Calculated properties

We ran DFT-HSE06 on the (101̄0) facet of Cr₃Fe₃GeAs₂ [#189] (10.2 Å film) (remark: doubtful) and found that its E_vac − EF is 4.20 eV.

When a neutral O vacancy (next to 2 Zn) in CdZnO2 [Cmmm] (32-atom cell) is calculated with DFT-r2SCAN, the maximum host-atom displacement is 0.359 Å.

Experiment gives PbO2 (β, P42/mnm) an optical gap of 1.7 eV. When PbO2 [I4/m] is calculated with DFT-HSE06, the calculated E_gap is 1.36 eV.

When the (010) facet of AuAsTe [#8] (4.0 Å film) is calculated with DFT (LDA) (remark: doubtful: it includes the strain energy of another functional's geometry), the surface energy σ is 0.48 J/m^2.

We ran SOGGA on Ag substituting for Fe (next to 8 Fe) in Fe9PtNi2 [P4/mmm] (1 in 18) (remark: doubtful: it includes the strain energy of another functional's geometry) and found that its energy of substitution is 1.23 eV.

When In2SnSe3 [P21/m] is calculated with WC, the calculated largest Eg near the Fermi energy is 0.455 eV and the calculated energy of the lowest unoccupied state relative to the highest occupied state is 0.455 eV.

We ran DFT-r2SCAN on Ca₄CuAg₃Te₄F₄ [#121] (remark: doubtful) and found that its direction-averaged hole mass mh (harmonic mean) is 0.532 m₀.

When a slab model of the (0001) surface of MnIr₂Al₄ (about 13 Å thick (on the ordered crystal's own axes)) is calculated with DFT-HSE06, the electronic DOS in a window of about ±0.2 eV centered on the Fermi energy is 0.310 states/eV per atom, the spin polarisation in the vicinity of the Fermi level is -44.61 % and the largest on-site spin moment is 3.869 Bohr magnetons.